First-principles data

We ran r2SCAN+rVV10//rev-vdW-DF2 on the reaction MoCl5(g) + 13/8 Si2H6(g) → MoSi2(s) + 5/4 SiCl4(g) + 39/8 H2(g) (remark: this method missed its lab check, putting depositions too far uphill) and found that its electronic energy change of the reaction, ΔE is -5.42 eV, its reaction free energy at 200 °C with each gas at 1 bar is -7.01 eV, its reaction free energy at 300 °C with each gas at 1 bar is -7.30 eV and its reaction free energy at 400 °C with each gas at 1 bar is -7.60 eV.